{"formula": "YSc3As4", "sg": "Cmmm", "xc": "DFT-PBEsol", "volume [Å³ per atom]": 21}
{"formula": "Ni2H", "sg": "P-3m1", "xc": "DFT (r2SCAN)", "volume [Å³ per atom]": 8}
{"formula": "Pt3Ni2Al3", "sg": "P4mm", "xc": "DFT-PBEsol", "volume [Å³ per atom]": 14}
{"formula": "WNbCo3Al3", "sg": "P4mm", "xc": "DFT-PBEsol", "volume [Å³ per atom]": 13}
{"formula": "Sr6AgIn", "sg": "Fmmm", "xc": "MACE-MPA-0 (machine-learned potential)", "volume [Å³ per atom]": 44}
{"formula": "SrBa2PbTe4", "sg": "P2/m", "xc": "SevenNet-l3i5 (machine-learned potential)", "volume [Å³ per atom]": 40}
{"formula": "Ba2NiBiO6", "sg": "I4/mmm", "xc": "DFT (r2SCAN)", "volume [Å³ per atom]": 14}
{"formula": "Al2MoW4", "sg": "R-3m", "xc": "DFT-PBEsol", "volume [Å³ per atom]": 15}
{"formula": "In2FeRuGa2", "sg": "Amm2", "xc": "DFT-PBEsol", "volume [Å³ per atom]": 16}
{"formula": "MgPb3S2Se2", "sg": "R3m", "xc": "PET-MAD-S 1.6 (machine-learned potential)", "volume [Å³ per atom]": 26}
{"formula": "K4CoP2", "sg": "R-3m", "xc": "DFT-PBEsol", "volume [Å³ per atom]": 32}
{"formula": "RhAg6Au2", "sg": "Immm", "xc": "DFT-PBEsol", "volume [Å³ per atom]": 16}